{"compound": "triclinic RbMn(SeO4)2", "space_group": "P-1", "method": "r²SCAN", "m*_DOS (electrons) [m0]": 15, "effective DOS N_c (T = 300 K) [cm^-3]": 1.5e+21, "CB1–CB2 separation within the CBM spin channel [eV]": 1.09, "effective hole mass [m0]": 5.8, "m_h* (DOS) [m0]": 9.0, "N_v at room temperature [cm^-3]": 6.8e+20}
{"compound": "Mg2Ir3Zn", "space_group": "P63/mmc", "method": "r²SCAN", "mean atomic volume [Å3/atom]": 16.0}
{"compound": "tetragonal EuRhGeH", "space_group": "P4/nmm", "method": "r²SCAN", "mean atomic volume [Å3/atom]": 16.8}
{"compound": "Co2Zn", "space_group": "I4/mmm", "method": "r²SCAN", "ω_p [eV]": 6.80, "r.m.s. Fermi speed [×10⁵ m/s]": 6.25, "interconnect figure of merit ρλ [×10⁻¹⁶ Ω m²]": 7.78, "smallest principal plasma frequency [eV]": 6.24, "ω_p,max [eV]": 7.06, "resistivity–mean free path product along the best axis [×10⁻¹⁶ Ω m²]": 6.49}
{"compound": "Pr2Ti2O7", "space_group": "P21", "method": "r²SCAN", "shortest Ti–O distance [Å]": 1.76, "shortest Pr–O distance [Å]": 2.35}
{"compound": "orthorhombic RbLuHgS3", "space_group": "Cmcm", "method": "r2SCAN + SOC", "valence-band spin splitting [meV]": 0.00, "linear spin-splitting coefficient for holes [eV Å]": 0.00, "conduction-band spin splitting [meV]": 0.00, "conduction band spin splitting parameter α_c [eV Å]": 0.00}
{"compound": "cubic NiRh7", "space_group": "Fm-3m", "method": "r²SCAN", "ω_p [eV]": 8.16, "r.m.s. Fermi speed [×10⁵ m/s]": 5.64, "interconnect figure of merit ρλ [×10⁻¹⁶ Ω m²]": 4.35, "transport spin polarization P_t [%]": -7}
{"compound": "V2WMn", "space_group": "P4/mmm", "method": "r²SCAN", "interband ε_2 averaged over 800–2500 nm": 39}
{"compound": "orthorhombic SrYAuTe3", "space_group": "Pnma", "method": "r2SCAN+rVV10 shifted to the HSE06 gap", "refractive index at 589 nm for light polarized along a": 3.60, "refractive index n_b at 589 nm": 3.41, "RI at 589 nm (along c)": 3.58}
{"compound": "tetragonal Mg5Au4Ga4", "space_group": "I4/m", "method": "r²SCAN", "principal component of the electric field gradient at the gallium site [×10²¹ V/m²]": 4.33, "η_Q(Ga)": 0.31, "abs(C_Q) for Ga [MHz]": 17.9, "max. NQR freq. (Ga) [MHz]": 9.09}
{"compound": "monoclinic Mn4O(PO4)2", "space_group": "P2_1/c", "method": "r2SCAN+U", "largest sphere-integrated spin magnetic moment [Bohr magnetons]": 4.21, "energy of the lowest competing magnetic order relative to the lowest altermagnetic order [meV per magnetic atom]": -2.0}
{"compound": "tetragonal SrPd2GaGe", "space_group": "P4/nmm", "method": "r²SCAN", "lightness (L*)": 86, "CIELAB a* (+ red, − green)": -6, "CIELAB b*": 16, "C*": 17}
{"compound": "monoclinic Sr3Ga2Sb4", "space_group": "C2/c", "method": "HSE", "calculated minimum direct band gap [eV]": 0.61, "calculated band gap including spin-orbit coupling [eV]": 0.39, "calculated SOC-corrected minimum direct gap [eV]": 0.50}
{"compound": "trigonal Ta3VC2As2", "space_group": "P3m1", "method": "r²SCAN", "imaginary part of the interband dielectric function at 0.5 eV": 31, "imaginary part of the interband dielectric function at 0.75 eV": 39, "imaginary part of the interband dielectric function at 1 eV": 39, "imaginary part of the interband dielectric function at 1.25 eV": 31, "imaginary part of the interband dielectric function at 1.5 eV": 26, "imaginary part of the interband dielectric function at 2 eV": 22}
{"compound": "triclinic MgGa2VO6", "space_group": "P1", "method": "r2SCAN+U", "Bader partial charge averaged over Mg sites [e]": 1.76, "Bader partial charge averaged over Ga sites [e]": 1.99, "Bader partial charge averaged over V sites [e]": 2.23, "Bader partial charge averaged over O sites [e]": -1.33}
{"compound": "rhombohedral MgAs2Te4", "space_group": "R-3m", "method": "r2SCAN+rVV10", "G [GPa]": 21.1, "Young's modulus E [GPa]": 53.0, "Poisson's ratio σ": 0.25, "ρ_calc [g/cm³]": 5.82, "bulk modulus [GPa]": 32.5, "A^U": 1.2}
{"compound": "tetragonal ordered RbLiSe0.5S0.5", "space_group": "P4mm", "method": "r2SCAN+rVV10", "effective hole mass parallel to the ab plane [m0]": 1.0, "m*_h,∥c [m0]": 7.7}
{"compound": "trigonal CuIrAsO6", "space_group": "P-31c", "method": "r²SCAN", "saturation magnetization [T]": 0.38, "spin polarization P at the Fermi energy [%]": -96}
{"compound": "monoclinic Pt2Ag2Au3", "space_group": "C2/m", "method": "r²SCAN", "unscreened Drude plasma frequency ħω_p [eV]": 6.21, "lowest principal unscreened plasma frequency [eV]": 5.57, "lowest plasmon frequency [eV]": 22.05, "−Re(ε)/Im(ε) at a wavelength of 633 nm": 0.51, "solar-weighted absorptance of an optically thick sample [%]": 32, "T_lum (film thickness 10 nm) [%]": 29}
{"compound": "Ba2SrCu3F14", "space_group": "C2/c", "method": "r²SCAN", "G [GPa]": 27.7, "Young's modulus E [GPa]": 73.2, "Poisson's ratio σ": 0.32, "ρ_calc [g/cm³]": 5.01, "bulk modulus [GPa]": 67.2, "A^U": 0.09}
{"compound": "monoclinic Zr(H2PO4)(PO4)·2H2O", "space_group": "P2_1", "method": "r2SCAN+rVV10", "mean Zr Bader volume [Å^3]": 10.0, "mean H Bader volume [Å^3]": 1.8, "mean P Bader volume [Å^3]": 2.8, "mean O Bader volume [Å^3]": 17.5}
{"compound": "rhombohedral ordered K0.2Na0.8Cl", "space_group": "R-3m", "method": "r²SCAN", "mean K Bader volume [Å^3]": 20.4, "mean Na Bader volume [Å^3]": 9.3, "mean Cl Bader volume [Å^3]": 35.8}
{"compound": "tetragonal Mg2Pd5SnSi2", "space_group": "P4/mbm", "method": "r²SCAN", "principal component of the electric field gradient at the silicon site [×10²¹ V/m²]": -1.91, "η_Q(Si)": 0.00}
{"compound": "orthorhombic LaYCo3", "space_group": "Cmcm", "method": "r²SCAN", "La 5d PDOS per atom integrated over occupied states": 2.4, "La 5d-band center vs. E_F (occupied states) [eV]": -2.38, "La 4f PDOS per atom integrated over occupied states": 0.2, "La 4f-band center vs. E_F (occupied states) [eV]": -1.75, "Y 4d PDOS per atom integrated over occupied states": 2.1, "Y 4d-band center vs. E_F (occupied states) [eV]": -1.83}